r2SCAN+rVV10 predicts that silicon (111) surface, initially bare with a (2×2) adatom and rest-atom structure, with 1.3 × 10¹⁴ H atoms/cm² adsorbed (cell area 1.53 nm²) (remark: from a provisional projection) has a mean H-Si ICOHP (added H bonded to 1 Si) of -5.96 eV and a mean H-Si bond order ICOBI (added H bonded to 1 Si) of 0.94.